Relaxed structures from a DFT study of N2 adsorbed on Ru(0001) precovered with 4.9 C2H5 per nm²

They can include metastable forms and reference structures, such as a clean host or a free molecule. Learned potentials proposed many of the starting structures, and made any amorphous part.

A slab (C10H25N2Ru64), relaxed in rev-vdW-DF2 with the first 32 atoms held:
101
Lattice="10.8425 0 0 -5.4212 9.3898 0 0 0 22.5" pbc="T T F"
Ru 0 1.565 6
Ru 2.711 1.565 6
Ru 5.421 1.565 6
Ru 8.132 1.565 6
Ru -1.355 3.912 6
Ru 1.355 3.912 6
Ru 4.066 3.912 6
Ru 6.777 3.912 6
Ru -2.711 6.26 6
Ru 0 6.26 6
Ru 2.711 6.26 6
Ru 5.421 6.26 6
Ru -4.066 8.607 6
Ru -1.355 8.607 6
Ru 1.355 8.607 6
Ru 4.066 8.607 6
Ru 1.355 0.783 8.138
Ru 4.066 0.783 8.138
Ru 6.777 0.783 8.138
Ru 9.487 0.783 8.138
Ru 0 3.13 8.138
Ru 2.711 3.13 8.138
Ru 5.421 3.13 8.138
Ru 8.132 3.13 8.138
Ru -1.355 5.477 8.138
Ru 1.355 5.477 8.138
Ru 4.066 5.477 8.138
Ru 6.777 5.477 8.138
Ru -2.711 7.825 8.138
Ru 0 7.825 8.138
Ru 2.711 7.825 8.138
Ru 5.421 7.825 8.138
Ru -1.333 8.6 10.246
Ru 1.363 8.615 10.232
Ru 2.718 1.542 10.265
Ru 5.426 1.538 10.27
Ru 0 1.564 10.263
Ru 8.148 1.569 10.272
Ru -1.357 3.902 10.277
Ru 1.353 3.914 10.274
Ru 4.069 3.919 10.261
Ru 6.778 3.924 10.287
Ru -2.72 6.246 10.265
Ru 2.722 6.249 10.281
Ru 0.015 6.255 10.271
Ru 5.437 6.252 10.259
Ru -4.069 8.603 10.268
Ru 4.073 8.611 10.271
Ru 1.328 0.742 12.303
Ru 6.76 0.766 12.308
Ru 2.718 3.059 12.301
Ru 5.435 3.118 12.302
Ru 8.104 3.114 12.331
Ru -1.355 5.498 12.313
Ru -2.696 7.846 12.322
Ru 2.688 7.849 12.299
Ru 5.404 7.817 12.312
Ru 4.058 0.829 12.375
Ru 9.481 0.756 12.395
Ru 0.009 3.128 12.441
Ru 1.406 5.507 12.353
Ru 4.002 5.487 12.38
Ru 6.761 5.464 12.403
Ru -0.052 7.81 12.37
C -1.216 7.185 14.065
H 1.738 5.343 14.248
H -1.41 6.055 14.196
H -2.289 7.623 14.191
C 3.608 1.745 14.279
H 2.797 2.544 14.302
C 2.895 5.429 14.265
N 0.132 3.268 14.367
C 9.365 0.625 14.548
H 5.346 3.085 14.502
H 7.667 3.306 14.633
C 6.737 5.317 14.569
H 3.156 4.468 14.735
H 8.467 0.048 14.822
H 3.104 0.924 14.821
H 5.687 5.134 14.839
H 5.403 8.399 14.832
H 9.185 1.645 14.915
H 2.816 7.535 14.856
H 0.667 0.636 14.987
H 6.98 6.321 14.956
C 4.807 2.277 15.054
C 10.608 0.032 15.199
H 5.551 1.49 15.244
C 7.636 4.263 15.212
C 3.172 6.565 15.245
H -2.166 4.595 15.319
H 4.247 6.662 15.447
C -0.522 7.583 15.38
H -0.352 8.667 15.418
N 0.245 3.371 15.485
H 0.452 7.085 15.466
H 4.522 2.736 16.021
H 7.281 3.976 16.22
H 2.662 6.395 16.212
H -1.133 7.295 16.255
H 5.089 9.358 16.301

A slab (C10H25N2Ru64), relaxed in rev-vdW-DF2 with the first 32 atoms held:
101
Lattice="10.8425 0 0 -5.4212 9.3898 0 0 0 22.5" pbc="T T F"
Ru 0 1.565 6
Ru 2.711 1.565 6
Ru 5.421 1.565 6
Ru 8.132 1.565 6
Ru -1.355 3.912 6
Ru 1.355 3.912 6
Ru 4.066 3.912 6
Ru 6.777 3.912 6
Ru -2.711 6.26 6
Ru 0 6.26 6
Ru 2.711 6.26 6
Ru 5.421 6.26 6
Ru -4.066 8.607 6
Ru -1.355 8.607 6
Ru 1.355 8.607 6
Ru 4.066 8.607 6
Ru 1.355 0.783 8.138
Ru 4.066 0.783 8.138
Ru 6.777 0.783 8.138
Ru 9.487 0.783 8.138
Ru 0 3.13 8.138
Ru 2.711 3.13 8.138
Ru 5.421 3.13 8.138
Ru 8.132 3.13 8.138
Ru -1.355 5.477 8.138
Ru 1.355 5.477 8.138
Ru 4.066 5.477 8.138
Ru 6.777 5.477 8.138
Ru -2.711 7.825 8.138
Ru 0 7.825 8.138
Ru 2.711 7.825 8.138
Ru 5.421 7.825 8.138
Ru 5.428 1.544 10.231
Ru 0.027 1.569 10.278
Ru 2.699 1.578 10.251
Ru 8.121 1.571 10.266
Ru -1.356 3.904 10.272
Ru 1.36 3.907 10.26
Ru 4.054 3.909 10.271
Ru 6.798 3.908 10.273
Ru -2.704 6.245 10.267
Ru 2.725 6.239 10.304
Ru 5.439 6.241 10.285
Ru 0.015 6.265 10.262
Ru -4.059 8.619 10.268
Ru -1.328 8.596 10.273
Ru 1.351 8.611 10.253
Ru 4.076 8.592 10.256
Ru 4.062 0.765 12.313
Ru 9.45 0.804 12.285
Ru 5.428 3.083 12.292
Ru 8.122 3.141 12.32
Ru -1.337 5.481 12.343
Ru 1.379 5.459 12.33
Ru -2.713 7.819 12.293
Ru 2.695 7.827 12.316
Ru 5.45 7.842 12.317
Ru 1.345 0.701 12.381
Ru 6.843 0.732 12.36
Ru -0.008 3.115 12.438
Ru 2.788 3.064 12.376
Ru 4.106 5.463 12.36
Ru 6.734 5.458 12.387
Ru -0.005 7.734 12.389
C 7.954 0.064 14.096
C 3.958 2.361 14.062
H 4.128 1.215 14.189
H 5.044 2.736 14.18
H 2.767 8.326 14.217
H 8.983 0.532 14.262
H 4.709 5.223 14.349
C 5.819 5.506 14.347
H -1.213 5.866 14.283
C -0.387 6.675 14.258
H 5.422 8.398 14.261
C -4.566 9.163 14.281
N -0.151 3.055 14.364
H 1.449 5.377 14.43
H -2.942 7.693 14.53
H 5.806 6.537 14.724
H 0.377 0.583 14.857
H -0.87 7.464 14.859
C 0.817 6.109 15.011
H 6.683 3.601 15.059
C -3.424 8.539 15.077
H 1.5 6.909 15.325
H -2.639 9.272 15.309
H 0.723 9.38 15.325
C 7.152 0.428 15.36
H 7.046 1.519 15.446
C 3.276 2.769 15.379
H 3.161 3.861 15.438
C 6.533 4.638 15.392
H 2.275 2.325 15.455
N -0.278 2.994 15.486
H 7.535 5.05 15.59
H 0.511 5.533 15.903
H -3.771 8.098 16.031
H 7.657 0.067 16.274
H 3.866 2.442 16.255
H 5.983 4.619 16.352

A slab (C10H25N2Ru64), relaxed in rev-vdW-DF2 with the first 32 atoms held:
101
Lattice="10.8425 0 0 -5.4212 9.3898 0 0 0 22.5" pbc="T T F"
Ru 0 1.565 6
Ru 2.711 1.565 6
Ru 5.421 1.565 6
Ru 8.132 1.565 6
Ru -1.355 3.912 6
Ru 1.355 3.912 6
Ru 4.066 3.912 6
Ru 6.777 3.912 6
Ru -2.711 6.26 6
Ru 0 6.26 6
Ru 2.711 6.26 6
Ru 5.421 6.26 6
Ru -4.066 8.607 6
Ru -1.355 8.607 6
Ru 1.355 8.607 6
Ru 4.066 8.607 6
Ru 1.355 0.783 8.138
Ru 4.066 0.783 8.138
Ru 6.777 0.783 8.138
Ru 9.487 0.783 8.138
Ru 0 3.13 8.138
Ru 2.711 3.13 8.138
Ru 5.421 3.13 8.138
Ru 8.132 3.13 8.138
Ru -1.355 5.477 8.138
Ru 1.355 5.477 8.138
Ru 4.066 5.477 8.138
Ru 6.777 5.477 8.138
Ru -2.711 7.825 8.138
Ru 0 7.825 8.138
Ru 2.711 7.825 8.138
Ru 5.421 7.825 8.138
Ru 1.358 8.618 10.24
Ru 2.718 1.544 10.259
Ru 5.426 1.538 10.271
Ru -0.001 1.564 10.261
Ru 8.149 1.57 10.274
Ru -1.361 3.906 10.276
Ru 1.352 3.913 10.268
Ru 4.073 3.919 10.257
Ru 6.781 3.925 10.287
Ru -2.715 6.25 10.272
Ru 2.725 6.249 10.273
Ru 0.011 6.26 10.271
Ru 5.439 6.251 10.257
Ru -4.068 8.601 10.273
Ru -1.332 8.599 10.256
Ru 4.074 8.612 10.272
Ru 1.326 0.745 12.3
Ru 6.755 0.771 12.312
Ru 2.725 3.06 12.297
Ru 5.44 3.118 12.299
Ru 8.101 3.116 12.333
Ru -1.344 5.514 12.329
Ru 1.411 5.493 12.327
Ru 2.694 7.843 12.3
Ru 5.405 7.818 12.313
Ru -2.73 7.851 12.316
Ru 4.047 0.827 12.371
Ru 9.482 0.761 12.397
Ru 0.006 3.13 12.435
Ru 4.006 5.492 12.372
Ru 6.761 5.47 12.402
Ru -0.036 7.796 12.386
C 3.543 1.79 14.25
H 2.816 2.678 14.25
H 1.766 5.241 14.233
H -1.133 5.833 14.229
C -0.743 6.922 14.237
C 2.892 5.482 14.255
N 0.118 3.287 14.361
H -2.668 8.025 14.509
C 9.362 0.672 14.555
H 5.392 2.949 14.563
C 6.646 5.31 14.564
H 7.67 3.351 14.678
H 2.614 7.618 14.67
H 8.468 0.097 14.838
H 2.929 1.042 14.78
H 3.265 4.588 14.78
H 5.598 5.064 14.787
H 0.195 6.787 14.802
H 9.175 1.698 14.901
H 5.406 8.462 14.884
H 0.661 0.704 15.005
H 6.808 6.323 14.961
C 4.749 2.207 15.087
C -1.739 7.728 15.064
C 10.605 0.1 15.227
C 7.575 4.309 15.246
C 3.027 6.707 15.151
H 5.401 1.346 15.302
H -2.248 4.692 15.38
H 4.077 6.907 15.399
H -1.279 8.665 15.403
N 0.223 3.411 15.478
H -2.095 7.167 15.947
H 4.46 2.681 16.045
H 2.469 6.583 16.099
H 7.202 4.017 16.247
H 10.5 0.064 16.329

A slab (C10H25N2Ru64), relaxed in rev-vdW-DF2 with the first 32 atoms held:
101
Lattice="10.8425 0 0 -5.4212 9.3898 0 0 0 22.5" pbc="T T F"
Ru 0 1.565 6
Ru 2.711 1.565 6
Ru 5.421 1.565 6
Ru 8.132 1.565 6
Ru -1.355 3.912 6
Ru 1.355 3.912 6
Ru 4.066 3.912 6
Ru 6.777 3.912 6
Ru -2.711 6.26 6
Ru 0 6.26 6
Ru 2.711 6.26 6
Ru 5.421 6.26 6
Ru -4.066 8.607 6
Ru -1.355 8.607 6
Ru 1.355 8.607 6
Ru 4.066 8.607 6
Ru 1.355 0.783 8.138
Ru 4.066 0.783 8.138
Ru 6.777 0.783 8.138
Ru 9.487 0.783 8.138
Ru 0 3.13 8.138
Ru 2.711 3.13 8.138
Ru 5.421 3.13 8.138
Ru 8.132 3.13 8.138
Ru -1.355 5.477 8.138
Ru 1.355 5.477 8.138
Ru 4.066 5.477 8.138
Ru 6.777 5.477 8.138
Ru -2.711 7.825 8.138
Ru 0 7.825 8.138
Ru 2.711 7.825 8.138
Ru 5.421 7.825 8.138
Ru 5.431 1.549 10.234
Ru 0.03 1.561 10.283
Ru 2.699 1.576 10.257
Ru 8.121 1.57 10.281
Ru -1.353 3.907 10.261
Ru 1.358 3.907 10.257
Ru 4.062 3.916 10.269
Ru 6.793 3.916 10.27
Ru -2.695 6.24 10.267
Ru 0.003 6.241 10.258
Ru 2.728 6.242 10.289
Ru 5.431 6.242 10.275
Ru -4.059 8.621 10.267
Ru -1.341 8.608 10.271
Ru 1.356 8.616 10.267
Ru 4.072 8.591 10.261
Ru 4.057 0.777 12.32
Ru 9.461 0.787 12.289
Ru 5.415 3.106 12.295
Ru 8.132 3.154 12.334
Ru 1.396 5.459 12.33
Ru 4.074 5.475 12.328
Ru -2.705 7.821 12.285
Ru -0.001 7.779 12.334
Ru 2.705 7.822 12.325
Ru 5.455 7.825 12.338
Ru 1.336 0.686 12.392
Ru 6.843 0.733 12.361
Ru 0.005 3.109 12.431
Ru 2.799 3.098 12.374
Ru -1.286 5.519 12.383
Ru 6.786 5.45 12.37
C 7.909 0.022 14.12
C 4.007 2.434 14.061
H 4.119 1.292 14.222
H 5.12 2.764 14.161
C -0.526 6.497 14.223
H -0.346 7.648 14.205
H 5.552 8.118 14.243
H 2.74 8.286 14.229
H 8.918 0.505 14.309
N -0.078 2.894 14.343
C -4.635 9.082 14.26
H 7.692 3.23 14.427
H 1.452 5.415 14.432
C 6.687 5.218 14.515
H -2.698 8.107 14.671
H 0.11 0.38 14.788
H 5.635 5 14.77
H -1.454 6.498 14.819
C 0.625 5.892 15.031
H 6.917 6.194 14.964
C 7.618 4.153 15.077
H -2.201 4.52 15.213
C -3.45 8.75 15.168
H 0.675 9.213 15.334
C 7.068 0.337 15.372
C 3.383 2.951 15.369
H 3.377 4.052 15.378
H 2.497 0.278 15.467
H 6.871 1.415 15.453
H 2.345 2.61 15.481
N -0.167 2.71 15.456
H 1.137 6.653 15.644
H 0.268 5.094 15.694
H 7.272 3.749 16.05
H -3.766 8.225 16.088
H 7.591 0.022 16.293
H 3.953 2.605 16.25

A slab (C10H25N2Ru64), relaxed in rev-vdW-DF2 with the first 32 atoms held:
101
Lattice="10.8425 0 0 -5.4212 9.3898 0 0 0 22.5" pbc="T T F"
Ru 0 1.565 6
Ru 2.711 1.565 6
Ru 5.421 1.565 6
Ru 8.132 1.565 6
Ru -1.355 3.912 6
Ru 1.355 3.912 6
Ru 4.066 3.912 6
Ru 6.777 3.912 6
Ru -2.711 6.26 6
Ru 0 6.26 6
Ru 2.711 6.26 6
Ru 5.421 6.26 6
Ru -4.066 8.607 6
Ru -1.355 8.607 6
Ru 1.355 8.607 6
Ru 4.066 8.607 6
Ru 1.355 0.783 8.138
Ru 4.066 0.783 8.138
Ru 6.777 0.783 8.138
Ru 9.487 0.783 8.138
Ru 0 3.13 8.138
Ru 2.711 3.13 8.138
Ru 5.421 3.13 8.138
Ru 8.132 3.13 8.138
Ru -1.355 5.477 8.138
Ru 1.355 5.477 8.138
Ru 4.066 5.477 8.138
Ru 6.777 5.477 8.138
Ru -2.711 7.825 8.138
Ru 0 7.825 8.138
Ru 2.711 7.825 8.138
Ru 5.421 7.825 8.138
Ru -1.335 8.602 10.25
Ru 2.719 1.548 10.264
Ru 5.425 1.54 10.271
Ru 0.003 1.563 10.262
Ru 8.153 1.566 10.273
Ru -1.357 3.91 10.26
Ru 1.354 3.916 10.271
Ru 4.075 3.921 10.255
Ru 6.781 3.923 10.28
Ru 2.725 6.247 10.269
Ru -2.706 6.252 10.272
Ru 0.002 6.257 10.279
Ru 5.438 6.254 10.254
Ru -4.062 8.599 10.28
Ru 1.354 8.606 10.258
Ru 4.078 8.615 10.275
Ru 1.329 0.743 12.303
Ru 6.769 0.793 12.31
Ru 2.732 3.076 12.298
Ru 5.451 3.123 12.3
Ru 8.111 3.121 12.32
Ru -1.368 5.464 12.31
Ru 1.394 5.5 12.335
Ru -2.702 7.84 12.332
Ru 2.715 7.839 12.305
Ru 5.414 7.822 12.314
Ru 4.046 0.837 12.373
Ru 9.483 0.772 12.396
Ru 0.007 3.145 12.438
Ru 4.006 5.488 12.369
Ru 6.765 5.478 12.391
Ru -0.029 7.828 12.393
C 3.54 1.846 14.235
H 2.857 2.772 14.226
H 1.785 5.296 14.24
C 2.916 5.519 14.25
N 0.135 3.318 14.364
H -2.516 7.678 14.374
C -0.267 7.652 14.538
H 2.75 7.696 14.532
C 9.327 0.745 14.554
H 5.441 2.908 14.619
C 6.69 5.418 14.552
H 2.871 1.136 14.749
H 8.426 0.182 14.844
H 7.852 3.583 14.832
H 3.281 4.645 14.815
H 0.103 6.654 14.82
H 9.142 1.778 14.879
H 5.726 4.984 14.855
H -2.015 5.066 14.901
H 6.685 6.459 14.912
H 5.369 8.541 14.927
H 0.62 0.783 15.028
H 0.437 8.387 14.962
C 4.738 2.203 15.115
C 3.079 6.782 15.079
C -1.664 7.872 15.098
C 10.562 0.183 15.249
C 7.843 4.641 15.17
H 5.331 1.306 15.352
H 4.127 6.934 15.365
N 0.251 3.445 15.479
H -1.816 8.898 15.452
H -1.9 7.184 15.928
H 2.462 6.762 15.997
H 4.435 2.681 16.066
H 7.792 4.618 16.277
H 10.445 0.167 16.351

A slab (C10H25Ru64), relaxed in rev-vdW-DF2 with the first 32 atoms held:
99
Lattice="10.8425 0 0 -5.4212 9.3898 0 0 0 22.5" pbc="T T F"
Ru 0 1.565 6
Ru 2.711 1.565 6
Ru 5.421 1.565 6
Ru 8.132 1.565 6
Ru -1.355 3.912 6
Ru 1.355 3.912 6
Ru 4.066 3.912 6
Ru 6.777 3.912 6
Ru -2.711 6.26 6
Ru 0 6.26 6
Ru 2.711 6.26 6
Ru 5.421 6.26 6
Ru -4.066 8.607 6
Ru -1.355 8.607 6
Ru 1.355 8.607 6
Ru 4.066 8.607 6
Ru 1.355 0.783 8.138
Ru 4.066 0.783 8.138
Ru 6.777 0.783 8.138
Ru 9.487 0.783 8.138
Ru 0 3.13 8.138
Ru 2.711 3.13 8.138
Ru 5.421 3.13 8.138
Ru 8.132 3.13 8.138
Ru -1.355 5.477 8.138
Ru 1.355 5.477 8.138
Ru 4.066 5.477 8.138
Ru 6.777 5.477 8.138
Ru -2.711 7.825 8.138
Ru 0 7.825 8.138
Ru 2.711 7.825 8.138
Ru 5.421 7.825 8.138
Ru 5.431 1.548 10.235
Ru 0.024 1.575 10.277
Ru 2.705 1.575 10.252
Ru 8.117 1.567 10.275
Ru -1.352 3.901 10.275
Ru 1.359 3.905 10.251
Ru 4.057 3.913 10.267
Ru 6.798 3.912 10.271
Ru 2.725 6.242 10.3
Ru 5.44 6.245 10.285
Ru -2.704 6.252 10.264
Ru 0.014 6.27 10.268
Ru -4.06 8.618 10.266
Ru -1.329 8.596 10.276
Ru 1.35 8.613 10.257
Ru 4.081 8.595 10.252
Ru 4.064 0.768 12.315
Ru 9.459 0.837 12.302
Ru 0.013 3.12 12.318
Ru 5.426 3.094 12.297
Ru 8.159 3.149 12.323
Ru 1.363 5.438 12.332
Ru -2.717 7.823 12.298
Ru 2.699 7.832 12.32
Ru 5.452 7.85 12.318
Ru 1.332 0.736 12.387
Ru 6.838 0.727 12.363
Ru 2.772 3.063 12.377
Ru -1.325 5.463 12.355
Ru 4.109 5.466 12.359
Ru 6.731 5.467 12.391
Ru -0.005 7.733 12.399
C 7.939 0.066 14.102
C 3.927 2.373 14.07
H 4.097 1.23 14.198
H 5.006 2.752 14.201
H 2.78 8.334 14.219
H 8.952 0.565 14.274
H 4.665 5.267 14.331
C 5.781 5.545 14.334
H -1.249 5.857 14.274
C -0.399 6.644 14.253
H 5.411 8.476 14.285
C -4.571 9.227 14.301
H 1.388 5.278 14.41
H -2.962 7.746 14.566
H 5.767 6.581 14.698
H 0.384 0.672 14.854
H -0.864 7.439 14.863
C 0.782 6.025 15
H 6.608 3.643 15.1
C -3.435 8.6 15.105
H 1.492 6.791 15.342
H -2.64 9.324 15.329
H 0.703 9.321 15.319
C 7.117 0.404 15.36
H 6.97 1.49 15.443
H 2.181 2.411 15.384
C 3.212 2.791 15.368
H 3.163 3.888 15.443
C 6.466 4.689 15.408
H 7.471 5.093 15.607
H 0.447 5.434 15.874
H -3.788 8.175 16.065
H 7.627 0.06 16.279
H 3.742 2.413 16.262
H 5.902 4.701 16.36
